Computed values

Formula & Symmetry & Case & Method & Remark & Result \\
\hline
orthorhombic LaPt & Cmcm & (001)-oriented single crystal, current in the (001) plane at 90° to [100], completely diffuse boundary scattering at the surfaces & r²SCAN + a Boltzmann size-effect model & not checked against measurements; its bulk resistivity comes from a calculation that missed its lab check & line resistivity at 295 K (5 nm CD, aspect ratio 1) 59.7 μΩ·cm; line resistivity at 295 K (10 nm CD, aspect ratio 1) 41.5 μΩ·cm; line resistivity at 295 K (20 nm CD, aspect ratio 1) 32.7 μΩ·cm \\
isolated system of one neutral nitrogen atom and one neutral argon atom & - & lowest electronic state found, relative to the separated-atom limit & scalar-relativistic MP2 & not checked against measurements & energy relative to the separated atoms at R = 0.35 Å 860.7 eV; energy relative to the separated atoms at R = 0.4 Å 620.3 eV; energy relative to the separated atoms at R = 0.45 Å 464.1 eV; energy relative to the separated atoms at R = 0.5 Å 357.9 eV; energy relative to the separated atoms at R = 0.6 Å 220.2 eV; energy relative to the separated atoms at R = 0.7 Å 130.0 eV \\
Rh on Hf's site in amorphous Hf41Si11N48 & - & mean over sites & RPBE on r²SCAN geometries & not checked against measurements; a learned potential made the glass & formation energy of the substitutional atom, bulk Rh and Hf references 2.11 eV \\
the reaction CH3CCH* → CH2CCH* + H* on Mo(110) & - & - & harmonic transition-state theory on optB88-vdW//rev-vdW-DF2 & the same calculation in rev-vdW-DF2 missed its lab check on barriers & log10(k$_{f}$/s⁻¹) at 200 °C 6.4; log10(k$_{f}$/s⁻¹) at 300 °C 7.5; log10(k$_{f}$/s⁻¹) at 400 °C 8.4; base-10 logarithm of the per-site reverse rate constant in s⁻¹ at 300 °C and unit coverages 8.0; reactive sticking coefficient at 300 °C (log10) 0.0 \\
clean ($\bar{1}$11)-oriented monoclinic HfO$_{2}$ surface & - & surface Hf atom (bonded to 6 O, and to F of the adsorbate; 1.3 Å below the adsorbate-free surface's top heavy atom; one of 2 alike) beside reacted SiF4 (split into F3Si (on Hf and O) and F (on Hf)), adsorbed at a surface density of 0.76 × 10¹⁴ per cm² & PBEsol ΔSCF on r²SCAN+rVV10 geometries & its lab check passed, but had no case like this; other products may be lower; less sure for a transition metal in a compound & Hf 4f7/2 binding energy shift relative to the substrate peak 0.10 eV \\
rhombohedral Al$_{2}$O$_{3}$ & R$\bar{3}$c & corundum phase, under uniaxial tensile stress in the [10$\bar{1}$$\bar{1}$] direction & RPBE & the same calculation in r2SCAN missed its lab check & ideal strength in tension (first peak of the true stress vs. strain curve) 15.4 GPa \\
monoclinic (P21/c) HfO2 with Al on 6.25% of the cation sites and Nb on 6.25% of the cation sites & - & stress-free, one quasi-random Hf28Al2Nb2O64 cell & DFT-HSE06 & not checked against measurements & shortest edge length of the pseudo-cubic unit cell 5.095 Å; intermediate pseudocubic lattice parameter 5.121 Å; maximum pseudocubic lattice parameter 5.300 Å \\
orthorhombic YCoSi$_{2}$ & Cmcm & r2SCAN-optimized geometry with lattice parameters c < a < b & r²SCAN+SOC & - & mean Fermi velocity v$_{F}$ 5.69 ×10⁵ m/s \\
wurtzite CoO(0001) with 5.7 bridging OH per nm² (a model of cobalt's native oxide) & - & reaction [C5H7O2]* + MoCl5 → Cl* + [C5H7O2]MoCl4* at a full inhibitor layer of acetylacetone (enol) (bound by Hacac + OH* → C5H7O2* + H2O; 2.8 per nm²), 1.40 nm² cell & optB88-vdW//r²SCAN+rVV10 & not checked against measurements; from a constrained structure, not a true saddle; its electronic state is in doubt; this method nearly closes the oxide's gap & TS energy relative to separated reactants -0.69 eV; activation barrier relative to the adsorbed state 2.61 eV \\
interstitial H near the interface of HfO2/SiO2 on Si(110) & - & 2.7 Å into the amorphous SiO2 from interface 3, the second interface of SiO2 with HfO2, bonded to 1 O at charge +1, bonded to 2 Hf at charge -1 & DFT-r2SCAN & one site in one model; shallow levels aren't counted; its depth differs with its charge & ground-state charge state in the p-type limit (E$_{F}$ at the Si VBM) 1 e; q(E$_{F}$ = E$_{C}$), Si -1 e \\
Al(C$_{2}$H$_{5}$)I* → Al(C$_{2}$H$_{5}$)* + I* step on the Al-terminated γ-TiAl(110) slab & - & - & optB88-vdW//rev-vdW-DF2 & the same calculation in rev-vdW-DF2 missed its lab check; the top lies below the separated reactants or products & reaction barrier measured from the adsorbed reactant 0.03 eV \\
gaseous (CH3)3CC(OH)CHCO & - & - & ωB97M-V//ωB97X-D3(BJ) & not checked against measurements & adiabatic ionization energy (AIE) 5.95 eV \\
H⁺ release from aqueous [MoO(OH)$_{2}$(H$_{2}$O)$_{3}$]⁺ with elimination of H$_{2}$O to form dissolved [MoO(OH)$_{3}$(H$_{2}$O)] & - & - & PBE0-D3(BJ)/SMD//B3LYP-D4 with no outer waters and a literature proton hydration energy & the same calculation in ωB97M-V/SMD missed its lab check; the method's mean absolute error on like measurements is 4.1 log units & −log₁₀ K$_{a}$ (T = 25 °C) -2.1 \\
C_Si defect 2.1 Å beneath the Sc-terminated (010) surface of ScSi & - & axes c < a < b & rev-vdW-DF2 & this method missed its lab check on pure metals; reference state: run without spin, though it may be magnetic & E$_{segr}$ from a like site at 5.4 Å depth to this site (negative if exothermic) 0.01 eV \\
gas-phase dissociative ionization e⁻ + ZrCl2(OMe)2 → ZrCl2(OMe) + OCH3⁺ (rearranged) + 2 e⁻ & - & - & ωB97M-V//ωB97X-D3(BJ) & not checked against measurements & reaction threshold energy from thermochemistry at 0 K 12.05 eV \\
wurtzite AlN alloyed with Ca and Ta at 16.7% and 8.33% of the cation sites, respectively & - & zero stress, one Al$_{36}$Ca$_{8}$Ta$_{4}$N$_{48}$ special quasirandom structure (SQS), single-domain & DFT-r2SCAN & not checked against measurements & piezoelectric constant e$_{33}$ 1.57 C/m2; piezoelectric constant e$_{31}$ -0.52 C/m2; piezoelectric constant e$_{15}$ -0.37 C/m2; e$_{31}$,f -1.21 C/m2 \\